Relaxed structures from a DFT study of Ga on As's site near the interface of HfO2 on GaAs(110)

They can include metastable forms and reference structures, such as a clean host or a free molecule. Learned potentials proposed many of the starting structures, and made any amorphous part.

A periodic cell (As47Ga49H4Hf39O78), relaxed in r2SCAN:
217
Lattice="11.3358 0 0 0 12.0234 0 -0.0142 0.5917 27.5038" pbc="T T T"
Ga 8.199 2.286 0.109
As 1.229 0.124 0.301
As 6.872 4.386 0.285
Ga 2.806 2.072 0.426
As 1.294 4.067 0.422
Ga 8.674 10.401 0.483
Ga 8.464 6.189 0.615
As 7.311 8.351 0.643
Ga 2.641 10.169 0.574
As 1.271 8.098 0.721
Ga 2.607 6.047 0.801
Ga 5.83 0.22 2.163
As 9.794 2.206 2.19
Ga 11.329 0.256 2.401
As 4.27 2.147 2.398
Ga 11.272 4.129 2.446
Ga 5.632 4.204 2.417
As 4.287 10.275 2.369
As 4.299 6.248 2.505
As 9.909 6.175 2.55
Ga 5.682 8.278 2.504
As 9.929 10.284 2.57
Ga 11.217 8.227 2.694
As 7.028 0.214 4.317
Ga 8.497 2.18 4.304
As 1.402 0.243 4.423
Ga 2.873 2.208 4.414
As 1.45 4.218 4.375
As 7.061 4.176 4.418
Ga 2.83 10.264 4.396
Ga 2.838 6.241 4.494
Ga 8.448 6.186 4.506
As 7.085 8.232 4.501
Ga 8.449 10.277 4.519
As 1.405 8.256 4.57
As 9.956 2.265 6.308
Ga 5.667 0.218 6.385
As 4.229 2.206 6.419
Ga 0.054 4.231 6.375
Ga 5.67 4.182 6.447
As 4.222 10.245 6.4
Ga 11.33 0.242 6.457
As 4.275 6.217 6.487
As 9.922 6.222 6.466
Ga 5.651 8.254 6.48
Ga 11.29 8.255 6.564
As 9.835 10.303 6.562
Ga 7.136 0.244 8.256
Ga 8.566 2.151 8.326
Ga 2.862 2.164 8.444
As 1.468 4.201 8.381
As 7.117 4.174 8.43
Ga 2.834 10.221 8.429
As 1.407 0.193 8.484
Ga 2.867 6.198 8.495
Ga 8.509 6.183 8.464
As 1.429 8.202 8.515
As 7.082 8.205 8.486
Ga 8.502 10.177 8.687
As 10.014 2.234 10.326
Ga 5.745 11.987 10.337
As 4.335 2.063 10.407
Ga 5.663 4.131 10.412
Ga 0.102 4.204 10.384
As 4.267 6.158 10.523
As 9.939 6.169 10.457
Ga 5.647 8.179 10.47
As 4.168 10.14 10.483
Ga 0.042 12.233 10.549
Ga 0.076 8.115 10.554
As 10.039 10.159 10.578
Ga 8.525 2.271 12.231
As 7.311 12.166 12.219
As 1.583 4.14 12.324
As 7.045 4.176 12.427
Ga 8.401 6.197 12.369
Ga 2.979 2.079 12.549
As 7.042 8.217 12.467
Ga 2.737 10.167 12.524
As 1.47 8.069 12.589
Ga 8.592 10.109 12.552
As 1.398 12.212 12.638
Ga 3.012 6.109 12.67
Ga 5.69 12.071 13.937
Ga 0.033 4.457 14.146
As 10.037 2.316 14.194
As 9.699 6.199 14.409
Ga 11.191 8.162 14.432
As 4.177 10.204 14.42
As 4.377 2.049 14.548
Ga 5.724 4.149 14.519
Ga 5.679 8.227 14.525
Ga 11.154 12.218 14.631
As 9.835 10.175 14.704
As 4.332 6.165 14.77
H 9.001 2.384 15.297
O 1.188 5.043 15.426
O 6.508 11.664 15.598
H 6.625 8.469 15.742
O 7.042 4.12 15.954
O 0.415 8.004 16.327
O 0.094 0.723 16.517
Hf 4.38 11.927 16.621
Hf 8.343 5.615 16.74
Hf 1.57 6.246 16.834
O 8.675 7.891 17.213
O 9.077 3.822 17.314
Hf 10.252 9.066 17.336
O 6.541 6.298 17.431
Hf 7.246 11.613 17.388
O 3.092 1.198 17.461
O 5.865 1.197 17.461
O 2.744 10.756 17.479
Hf 10.402 2.335 17.649
Hf 6.933 2.869 17.621
O 3.239 7.491 17.628
O 8.541 1.313 17.692
O 2.894 4.92 17.724
O 5.099 3.783 17.844
O 5.384 10.516 17.781
O 8.989 10.657 17.824
O 0.229 5.525 18.043
Hf 4.645 5.946 18.006
Hf 1.307 12.193 18.062
O 1.091 2.472 18.207
Hf 3.218 3.023 18.39
Hf 3.712 9.296 18.48
O 8.722 5.955 18.75
O 0.083 10.423 18.675
Hf 7.427 7.576 18.93
O 10.821 0.941 19.137
O 10.639 7.94 19.058
O 5.283 7.766 19.226
O 7.255 11.803 19.494
Hf 10.554 5.933 19.645
Hf 9.33 11.706 19.608
O 7.163 3.228 19.658
O 10.427 3.47 19.68
O 2.16 9.07 19.863
O 7.696 9.283 19.883
O 1.941 0.679 19.986
O 4.353 2.145 20.041
O 4.928 5.234 19.977
O 2.262 3.752 20.06
O 4.207 10.373 20.22
Hf 0.727 2.416 20.443
Hf 0.17 9.158 20.375
Hf 6.282 10.487 20.65
O 7.254 6.828 20.827
Hf 8.783 3.402 20.933
O 8.935 1.26 20.976
Hf 5.536 3.458 20.97
O 0.675 6.395 21.041
O 10.137 10.608 21.087
Hf 3.496 0.595 21.247
O 9.415 5.292 21.234
Hf 5.263 6.797 21.265
O 3.292 7.07 21.448
Hf 2.266 5.172 21.562
O 5.427 12.109 21.62
O 10.047 8.044 21.687
Hf 3.129 9.168 21.744
O 5.295 8.829 21.878
O 0.165 1.286 22.091
O 0.886 3.707 22.115
O 7.222 4.343 22.12
O 4.114 4.291 22.245
O 1.143 8.925 22.236
O 7.537 10.86 22.343
O 2.893 1.878 22.582
Hf 8.182 6.269 22.583
O 3.055 11.065 22.573
O 5.932 2.321 22.711
Hf 9.197 9.581 22.742
Hf 9.666 0.898 22.869
O 9.325 2.996 22.858
Hf 0.201 7.255 23.07
O 5.873 6.508 23.183
O 7.744 8.272 23.34
O 1.78 5.899 23.384
Hf 6.259 12.277 23.414
O 9.994 6.059 23.623
Hf 0.936 2.43 23.751
O 10.029 11.148 23.804
Hf 5.803 8.653 23.917
O 3.532 8.816 23.941
Hf 4.223 3.051 23.963
Hf 7.6 3.191 24.012
O 7.912 1.144 24.051
O 10.255 8.607 24.185
O 5.534 10.606 24.306
O 4.587 0.966 24.492
O 7.813 5.333 24.485
O 10.705 1.457 24.619
Hf 3.407 11.398 24.562
O 1.714 12.456 24.672
O 2.422 3.227 24.831
O 4.005 5.052 24.794
O 0.179 4.229 24.893
O 5.92 3.537 25.016
Hf 5.819 5.689 25.205
O 0.877 7.284 25.172
Hf 2.03 5.263 25.293
O 0.953 9.886 25.33
Hf 9.816 5.1 25.388
Hf 11.298 11.683 25.407
O 5.688 7.627 25.567
Hf 2.545 8.549 25.666
O 8.813 3.386 25.79
Hf 10.722 8.589 26.093
O 3.409 10.325 26.313
O 3.108 6.785 26.428
O 9.721 6.804 26.567
O 10.001 10.444 26.608
H 3.851 2.639 26.778
H 6.381 8.939 26.963
As 7.02 0.726 27.463

A periodic cell (As47Ga49H4Hf39O78, charge +2), relaxed in r2SCAN:
217
Lattice="11.3358 0 0 0 12.0234 0 -0.0142 0.5917 27.5038" pbc="T T T"
As 7.065 0.117 0.064
Ga 8.204 2.286 0.098
As 1.257 0.112 0.309
As 6.896 4.38 0.29
Ga 2.84 2.04 0.43
As 1.348 4.033 0.45
Ga 8.71 10.359 0.482
Ga 8.517 6.154 0.628
As 7.352 8.312 0.649
Ga 2.656 10.152 0.564
As 1.293 8.084 0.727
Ga 2.63 6.036 0.797
Ga 5.826 0.193 2.231
As 9.815 2.179 2.212
Ga 0.025 0.238 2.399
As 4.313 2.137 2.43
Ga 5.673 4.192 2.413
As 4.314 10.243 2.377
Ga 11.325 4.077 2.457
As 4.332 6.226 2.496
Ga 5.715 8.246 2.489
As 9.968 6.136 2.567
As 9.968 10.26 2.568
Ga 11.257 8.202 2.694
Ga 8.536 2.188 4.325
As 1.44 0.221 4.438
As 7.091 0.196 4.446
Ga 2.931 2.16 4.433
As 1.502 4.18 4.411
As 7.086 4.167 4.424
Ga 2.857 10.239 4.377
Ga 2.888 6.203 4.479
Ga 8.485 6.166 4.494
As 7.111 8.208 4.491
Ga 8.5 10.223 4.506
As 1.46 8.217 4.567
Ga 5.556 0.143 6.349
As 9.979 2.251 6.326
Ga 0.074 4.22 6.381
As 4.217 10.169 6.446
Ga 0.029 0.23 6.456
As 4.281 2.206 6.515
Ga 5.721 4.191 6.454
As 4.287 6.195 6.492
As 9.938 6.204 6.463
Ga 0.017 8.195 6.541
Ga 5.695 8.195 6.468
As 9.932 10.247 6.5
Ga 8.583 2.2 8.332
Ga 7.204 0.249 8.427
As 1.463 4.227 8.386
As 1.406 0.198 8.493
Ga 2.823 2.185 8.479
As 7.117 4.199 8.456
Ga 2.89 6.2 8.504
Ga 8.541 6.181 8.466
As 1.428 8.188 8.522
As 7.085 8.192 8.482
Ga 8.579 10.089 8.527
Ga 2.801 10.209 8.456
As 10.016 2.26 10.327
Ga 5.523 12.09 10.338
Ga 0.105 4.23 10.39
Ga 5.657 4.175 10.437
As 4.249 2.16 10.457
As 4.264 6.199 10.53
As 9.933 6.188 10.466
Ga 0.063 8.127 10.549
Ga 5.656 8.209 10.476
As 4.128 10.141 10.495
As 10.002 10.191 10.51
Ga 0.033 12.244 10.55
As 7.266 12.195 12.086
Ga 8.501 2.296 12.213
As 1.554 4.181 12.337
As 7.033 4.203 12.433
Ga 8.39 6.218 12.373
As 7.033 8.238 12.462
Ga 8.568 10.133 12.506
Ga 2.912 2.119 12.608
As 1.439 8.103 12.588
Ga 2.7 10.194 12.551
Ga 2.995 6.142 12.673
As 1.356 12.234 12.652
Ga 5.683 12.076 13.907
As 9.994 2.337 14.173
Ga -0.004 4.488 14.154
As 9.672 6.228 14.41
Ga 11.155 8.189 14.434
As 4.18 10.219 14.406
As 4.393 2.061 14.527
Ga 5.711 4.179 14.531
Ga 5.668 8.236 14.523
Ga 11.094 12.239 14.649
As 9.776 10.199 14.67
As 4.311 6.19 14.758
H 8.952 2.427 15.266
O 1.172 5.069 15.414
O 6.541 11.699 15.54
H 6.625 8.482 15.726
O 7.023 4.135 15.947
O 0.393 8.031 16.309
O 0.067 0.741 16.507
Hf 4.363 11.946 16.619
Hf 8.326 5.635 16.751
Hf 1.552 6.259 16.837
O 8.66 7.892 17.21
O 9.052 3.832 17.311
Hf 10.239 9.069 17.348
O 3.069 1.218 17.433
O 5.849 1.2 17.436
O 6.522 6.309 17.429
Hf 7.242 11.624 17.355
O 2.735 10.773 17.472
Hf 6.919 2.877 17.616
O 3.227 7.5 17.622
O 8.522 1.325 17.676
Hf 10.38 2.351 17.669
O 2.878 4.93 17.713
O 5.376 10.523 17.735
O 5.082 3.791 17.838
O 8.981 10.668 17.803
O 0.202 5.535 18.03
Hf 4.631 5.952 18.019
Hf 1.287 12.205 18.056
O 1.073 2.474 18.206
Hf 3.2 3.032 18.386
Hf 3.703 9.307 18.47
O 0.073 10.428 18.668
O 8.706 5.965 18.755
Hf 7.413 7.587 18.937
O 10.801 0.939 19.136
O 10.631 7.948 19.055
O 5.272 7.775 19.229
O 7.239 11.803 19.468
Hf 10.542 5.939 19.648
Hf 9.31 11.702 19.606
O 7.152 3.23 19.652
O 10.413 3.469 19.677
O 2.156 9.081 19.857
O 7.704 9.295 19.881
O 1.933 0.685 19.976
O 4.339 2.15 20.032
O 4.914 5.239 19.978
O 2.244 3.757 20.055
O 4.21 10.38 20.204
Hf 0.716 2.415 20.446
Hf 0.166 9.168 20.375
Hf 6.28 10.494 20.644
O 7.244 6.836 20.83
Hf 8.769 3.4 20.933
O 8.921 1.258 20.977
Hf 5.525 3.459 20.964
O 0.668 6.392 21.039
O 10.132 10.61 21.084
Hf 3.491 0.595 21.238
O 9.406 5.29 21.232
Hf 5.254 6.801 21.268
O 3.283 7.073 21.451
Hf 2.261 5.169 21.56
O 5.426 12.118 21.608
O 10.046 8.044 21.683
Hf 3.126 9.171 21.735
O 5.29 8.834 21.876
O 0.159 1.283 22.093
O 0.886 3.701 22.122
O 7.211 4.345 22.115
O 4.106 4.287 22.242
O 1.141 8.927 22.233
O 7.537 10.865 22.336
O 2.891 1.872 22.585
Hf 8.178 6.268 22.579
O 3.061 11.065 22.569
O 5.932 2.323 22.712
Hf 9.194 9.581 22.737
Hf 9.659 0.9 22.869
O 9.314 2.996 22.86
Hf 0.2 7.254 23.061
O 5.867 6.51 23.187
O 7.742 8.272 23.337
O 1.774 5.895 23.384
Hf 6.259 12.277 23.403
O 9.993 6.057 23.618
Hf 0.943 2.42 23.753
O 10.033 11.145 23.803
Hf 5.806 8.659 23.913
O 3.534 8.822 23.938
Hf 4.22 3.048 23.96
Hf 7.584 3.187 24.005
O 7.905 1.141 24.065
O 10.251 8.603 24.186
O 5.539 10.61 24.307
O 4.592 0.964 24.495
O 7.808 5.325 24.482
O 10.708 1.454 24.622
Hf 3.416 11.393 24.558
O 1.717 12.446 24.674
O 2.425 3.215 24.85
O 3.999 5.053 24.781
O 0.181 4.227 24.91
O 5.912 3.539 25.024
Hf 5.811 5.694 25.188
O 0.884 7.28 25.175
Hf 2.029 5.257 25.286
O 0.96 9.874 25.339
Hf 9.809 5.09 25.373
Hf 11.299 11.673 25.391
O 5.684 7.632 25.569
Hf 2.559 8.541 25.657
O 8.807 3.373 25.798
Hf 10.736 8.575 26.082
O 3.418 10.318 26.317
O 3.111 6.774 26.431
O 9.745 6.778 26.576
O 10.012 10.436 26.612
H 3.913 2.604 26.815
H 6.442 8.853 26.953

A periodic cell (As47Ga49H4Hf39O78, charge +2), relaxed in r2SCAN:
217
Lattice="11.3358 0 0 0 12.0234 0 -0.0142 0.5917 27.5038" pbc="T T T"
Ga 8.182 2.286 0.084
As 1.232 0.118 0.302
As 6.877 4.385 0.285
Ga 2.804 2.059 0.418
As 1.305 4.052 0.432
Ga 8.675 10.38 0.469
Ga 8.476 6.182 0.609
As 7.31 8.334 0.64
Ga 2.635 10.158 0.564
As 1.272 8.09 0.725
Ga 2.605 6.041 0.796
Ga 5.81 0.205 2.164
As 9.799 2.192 2.18
Ga 11.329 0.241 2.389
As 4.277 2.141 2.395
Ga 11.266 4.119 2.427
Ga 5.636 4.195 2.395
As 4.293 10.256 2.362
As 4.3 6.228 2.5
As 9.927 6.172 2.547
Ga 5.685 8.258 2.49
As 9.934 10.272 2.561
Ga 11.237 8.227 2.691
As 7.053 0.19 4.318
Ga 8.472 2.175 4.25
As 1.415 0.227 4.415
Ga 2.865 2.199 4.386
As 1.436 4.193 4.367
As 7.069 4.177 4.4
Ga 2.864 10.266 4.385
Ga 2.845 6.219 4.48
Ga 8.463 6.18 4.484
As 7.092 8.215 4.487
Ga 8.47 10.241 4.507
As 1.451 8.244 4.558
Ga 5.641 0.309 6.32
As 9.943 2.167 6.269
As 4.203 2.242 6.416
Ga 0.044 4.212 6.376
Ga 5.659 4.201 6.393
As 9.931 6.197 6.45
As 4.274 10.257 6.423
Ga 0.035 0.166 6.452
As 4.277 6.226 6.481
Ga 0.015 8.207 6.541
Ga 5.682 8.241 6.466
As 9.909 10.218 6.512
Ga 8.741 2.493 8.327
Ga 7.027 11.95 8.265
Ga 2.837 2.174 8.441
As 1.456 4.201 8.375
As 7.044 4.198 8.433
Ga 2.852 10.218 8.427
As 1.423 0.183 8.483
Ga 2.88 6.197 8.492
Ga 8.552 6.2 8.46
As 1.456 8.196 8.516
As 7.111 8.207 8.475
Ga 8.638 10.149 8.641
As 4.261 2.155 10.439
As 10.001 2.172 10.362
Ga 0.099 4.206 10.377
Ga 5.643 4.18 10.472
As 4.267 6.202 10.522
As 9.947 6.164 10.464
Ga 5.678 8.206 10.466
As 4.201 10.178 10.468
Ga 0.078 12.174 10.548
Ga 5.612 12.155 10.486
Ga 0.117 8.095 10.566
As 10.072 10.12 10.583
As 7.313 12.18 12.2
Ga 8.5 2.294 12.271
As 1.562 4.156 12.333
As 7.047 4.202 12.445
Ga 8.413 6.213 12.379
As 7.045 8.223 12.464
Ga 8.598 10.099 12.545
Ga 2.736 10.185 12.549
Ga 2.933 2.103 12.61
As 1.487 8.079 12.601
Ga 3.016 6.123 12.676
As 1.382 12.221 12.655
Ga 5.687 12.058 13.954
As 10.035 2.337 14.193
Ga 0.021 4.489 14.161
As 9.695 6.223 14.415
Ga 11.191 8.18 14.444
As 4.189 10.194 14.42
As 4.4 2.056 14.537
Ga 5.725 4.168 14.547
Ga 5.682 8.213 14.526
As 9.813 10.183 14.693
Ga 11.118 12.228 14.662
As 4.326 6.168 14.763
H 8.993 2.424 15.287
O 1.206 5.079 15.404
O 6.53 11.672 15.583
H 6.642 8.458 15.727
O 7.038 4.124 15.953
O 0.407 8.023 16.322
O 0.079 0.731 16.515
Hf 4.374 11.93 16.642
Hf 8.337 5.633 16.76
Hf 1.559 6.254 16.85
O 8.668 7.885 17.215
O 9.06 3.828 17.32
O 3.078 1.208 17.444
O 6.529 6.3 17.432
Hf 10.247 9.063 17.358
Hf 7.249 11.62 17.39
O 5.853 1.196 17.455
O 2.743 10.762 17.483
Hf 6.925 2.872 17.626
O 3.231 7.49 17.626
O 8.528 1.321 17.686
Hf 10.389 2.349 17.679
O 2.881 4.923 17.725
O 5.087 3.786 17.838
O 5.38 10.516 17.769
O 8.989 10.662 17.817
O 0.195 5.521 18.022
Hf 4.638 5.943 18.025
Hf 1.295 12.195 18.067
O 1.081 2.47 18.21
Hf 3.206 3.024 18.395
Hf 3.705 9.293 18.487
O 0.081 10.42 18.677
O 8.709 5.959 18.762
Hf 7.413 7.582 18.944
O 10.81 0.935 19.142
O 10.638 7.937 19.059
O 5.274 7.767 19.231
O 7.248 11.802 19.489
Hf 9.321 11.7 19.62
O 7.155 3.226 19.659
O 10.419 3.464 19.681
Hf 10.547 5.928 19.65
O 2.158 9.068 19.865
O 7.7 9.29 19.884
O 1.938 0.681 19.983
O 4.344 2.146 20.037
O 4.921 5.233 19.98
O 2.249 3.753 20.062
O 4.206 10.373 20.219
Hf 0.169 9.156 20.384
Hf 0.722 2.411 20.455
Hf 6.277 10.487 20.655
O 7.244 6.832 20.835
Hf 8.773 3.4 20.94
O 8.928 1.256 20.981
Hf 5.528 3.454 20.973
O 0.671 6.393 21.037
O 10.136 10.604 21.092
Hf 3.492 0.592 21.249
O 9.409 5.289 21.235
Hf 5.253 6.793 21.277
O 3.284 7.069 21.453
Hf 2.261 5.168 21.564
O 5.426 12.113 21.617
O 10.044 8.041 21.687
Hf 3.126 9.167 21.747
O 5.292 8.827 21.881
O 0.159 1.282 22.099
O 0.881 3.703 22.122
O 7.213 4.343 22.119
O 4.109 4.291 22.245
O 1.141 8.923 22.24
O 7.533 10.859 22.345
O 2.888 1.876 22.584
Hf 8.178 6.268 22.586
O 3.055 11.064 22.576
O 5.929 2.321 22.716
Hf 9.193 9.579 22.743
Hf 9.658 0.9 22.877
O 9.315 2.996 22.864
Hf 0.196 7.253 23.069
O 5.868 6.507 23.192
O 7.741 8.269 23.344
O 1.772 5.897 23.385
Hf 6.255 12.276 23.414
O 9.99 6.055 23.623
Hf 0.933 2.425 23.758
O 10.026 11.144 23.807
Hf 5.804 8.657 23.919
O 3.53 8.816 23.941
Hf 4.216 3.05 23.964
Hf 7.583 3.189 24.008
O 7.903 1.143 24.063
O 10.249 8.603 24.186
O 5.532 10.608 24.313
O 4.585 0.966 24.497
O 7.807 5.327 24.486
O 10.701 1.455 24.626
Hf 3.407 11.398 24.564
O 1.71 12.451 24.679
O 2.419 3.221 24.844
O 3.996 5.054 24.788
O 0.175 4.225 24.903
O 5.91 3.539 25.025
Hf 5.808 5.692 25.195
O 0.875 7.279 25.177
Hf 2.024 5.26 25.288
O 0.951 9.878 25.34
Hf 9.809 5.094 25.381
Hf 11.291 11.676 25.399
O 5.678 7.63 25.571
Hf 2.549 8.544 25.658
O 8.805 3.378 25.797
Hf 10.723 8.581 26.087
O 3.406 10.32 26.319
O 3.103 6.78 26.435
O 9.723 6.792 26.573
O 9.995 10.437 26.613
H 3.866 2.624 26.791
H 6.385 8.897 26.956
As 7.019 0.715 27.49

A periodic cell (As47Ga49H4Hf39O78, charge +3, net moment 1 μB), relaxed in r2SCAN:
217
Lattice="11.3358 0 0 0 12.0234 0 -0.0142 0.5917 27.5038" pbc="T T T"
As 7.051 0.115 0.021
Ga 8.185 2.284 0.075
As 1.246 0.111 0.306
As 6.884 4.38 0.286
Ga 2.817 2.042 0.418
As 1.332 4.036 0.445
Ga 8.69 10.356 0.463
Ga 8.497 6.162 0.613
As 7.325 8.314 0.641
Ga 2.639 10.146 0.557
As 1.281 8.08 0.728
Ga 2.616 6.035 0.792
Ga 5.806 0.192 2.173
As 9.806 2.182 2.186
Ga 0.005 0.233 2.386
As 4.293 2.138 2.411
Ga 11.291 4.094 2.429
Ga 5.654 4.189 2.393
As 4.302 10.243 2.362
As 4.314 6.22 2.497
Ga 5.698 8.244 2.483
As 9.95 6.153 2.553
As 9.949 10.262 2.556
Ga 11.249 8.213 2.687
Ga 8.484 2.18 4.255
As 1.429 0.221 4.419
As 7.071 0.187 4.353
Ga 2.89 2.178 4.399
As 1.458 4.18 4.384
As 7.077 4.177 4.404
Ga 2.866 10.252 4.37
Ga 2.865 6.204 4.474
Ga 8.478 6.173 4.479
As 7.101 8.207 4.483
Ga 8.486 10.221 4.492
As 1.466 8.227 4.553
Ga 5.592 0.26 6.283
As 9.951 2.164 6.272
Ga 0.051 4.207 6.379
Ga 5.679 4.202 6.399
As 9.937 6.195 6.45
As 4.261 10.226 6.432
Ga 0.053 0.166 6.453
As 4.227 2.24 6.456
As 4.28 6.216 6.483
Ga 0.041 8.184 6.534
Ga 5.694 8.219 6.459
As 9.948 10.206 6.477
Ga 8.771 2.525 8.333
Ga 6.981 11.898 8.323
As 1.452 4.212 8.379
As 7.049 4.209 8.443
Ga 2.844 10.216 8.441
As 1.424 0.188 8.489
Ga 2.825 2.184 8.46
Ga 2.885 6.2 8.496
Ga 8.562 6.204 8.462
As 1.454 8.197 8.52
As 7.109 8.219 8.473
Ga 8.687 10.112 8.567
As 10.004 2.184 10.371
Ga 0.098 4.218 10.384
As 4.23 2.192 10.461
Ga 5.64 4.198 10.482
As 4.266 6.221 10.521
As 9.944 6.178 10.467
Ga 5.678 8.224 10.47
As 4.19 10.19 10.477
Ga 5.556 12.195 10.477
Ga 0.106 8.109 10.563
As 10.053 10.144 10.561
Ga 0.078 12.185 10.551
As 7.292 12.194 12.163
Ga 8.489 2.303 12.273
As 1.551 4.178 12.339
As 7.043 4.216 12.447
Ga 8.408 6.224 12.382
As 7.041 8.235 12.462
Ga 8.584 10.113 12.536
Ga 2.908 2.124 12.629
As 1.471 8.098 12.6
Ga 2.721 10.2 12.559
Ga 3.009 6.141 12.673
As 1.367 12.234 12.664
Ga 5.681 12.057 13.95
As 10.021 2.352 14.189
Ga 0.008 4.507 14.165
As 9.684 6.239 14.416
Ga 11.177 8.193 14.448
As 4.186 10.197 14.417
As 4.407 2.067 14.527
Ga 5.678 8.217 14.526
Ga 5.72 4.183 14.551
As 9.792 10.195 14.681
Ga 11.094 12.239 14.671
As 4.316 6.181 14.754
H 8.979 2.448 15.281
O 1.205 5.101 15.394
O 6.535 11.681 15.57
H 6.643 8.464 15.72
O 7.031 4.131 15.95
O 0.399 8.037 16.316
O 0.069 0.737 16.512
Hf 4.369 11.934 16.645
Hf 8.329 5.641 16.765
Hf 1.552 6.262 16.854
O 8.662 7.888 17.215
O 9.05 3.833 17.321
O 3.069 1.215 17.431
O 5.846 1.199 17.449
O 6.52 6.304 17.432
Hf 10.242 9.065 17.365
Hf 7.249 11.628 17.383
O 2.739 10.767 17.482
Hf 6.919 2.877 17.625
O 3.226 7.493 17.624
O 8.52 1.327 17.678
Hf 10.38 2.357 17.687
O 2.874 4.927 17.719
O 5.08 3.79 17.835
O 5.376 10.519 17.761
O 8.988 10.667 17.809
O 0.182 5.524 18.013
Hf 4.632 5.944 18.031
Hf 1.288 12.2 18.066
O 1.074 2.471 18.209
Hf 3.199 3.027 18.393
Hf 3.701 9.297 18.486
O 0.074 10.424 18.679
O 8.702 5.965 18.765
Hf 7.407 7.587 18.947
O 10.803 0.936 19.142
O 10.637 7.939 19.058
O 5.269 7.771 19.233
O 7.245 11.802 19.482
Hf 9.318 11.697 19.622
O 7.15 3.227 19.657
O 10.414 3.466 19.68
Hf 10.542 5.928 19.65
O 2.155 9.071 19.864
O 7.705 9.295 19.884
O 1.934 0.683 19.98
O 4.337 2.147 20.034
O 4.915 5.234 19.981
O 2.242 3.755 20.059
O 4.204 10.377 20.217
Hf 0.167 9.158 20.385
Hf 0.718 2.41 20.457
Hf 6.276 10.49 20.652
O 7.24 6.835 20.835
Hf 8.768 3.398 20.939
O 8.925 1.255 20.982
Hf 5.523 3.453 20.97
O 0.668 6.39 21.036
O 10.135 10.604 21.094
Hf 3.49 0.59 21.245
O 9.405 5.287 21.233
Hf 5.249 6.794 21.278
O 3.281 7.07 21.454
Hf 2.26 5.166 21.563
O 5.426 12.117 21.612
O 10.044 8.04 21.686
Hf 3.125 9.167 21.745
O 5.291 8.829 21.88
O 0.158 1.28 22.101
O 0.884 3.699 22.127
O 7.209 4.343 22.117
O 4.106 4.288 22.244
O 1.14 8.923 22.241
O 7.532 10.858 22.343
O 2.89 1.87 22.588
Hf 8.176 6.266 22.583
O 3.059 11.064 22.578
O 5.93 2.321 22.717
Hf 9.191 9.577 22.741
Hf 9.656 0.9 22.878
O 9.312 2.995 22.866
Hf 0.196 7.25 23.063
O 5.866 6.507 23.193
O 7.741 8.267 23.343
O 1.77 5.894 23.385
Hf 6.256 12.274 23.409
O 9.99 6.052 23.619
Hf 0.939 2.418 23.76
O 10.028 11.142 23.808
Hf 5.806 8.659 23.917
O 3.533 8.813 23.938
Hf 4.215 3.047 23.963
Hf 7.576 3.187 24.002
O 7.901 1.141 24.067
O 10.248 8.599 24.186
O 5.533 10.609 24.314
O 4.589 0.965 24.501
O 7.805 5.323 24.484
O 10.703 1.452 24.629
Hf 3.413 11.397 24.563
O 1.712 12.445 24.683
O 3.994 5.053 24.782
O 2.422 3.214 24.855
O 0.178 4.224 24.912
O 5.907 3.539 25.029
Hf 5.805 5.694 25.186
O 0.878 7.276 25.178
Hf 2.025 5.256 25.284
O 0.955 9.87 25.344
Hf 9.806 5.088 25.373
Hf 11.292 11.67 25.391
O 5.678 7.631 25.572
Hf 2.556 8.538 25.651
O 8.803 3.372 25.799
Hf 10.73 8.571 26.08
O 3.41 10.313 26.32
O 3.106 6.774 26.435
O 9.733 6.777 26.577
O 10.001 10.43 26.614
H 3.897 2.605 26.811
H 6.405 8.856 26.953
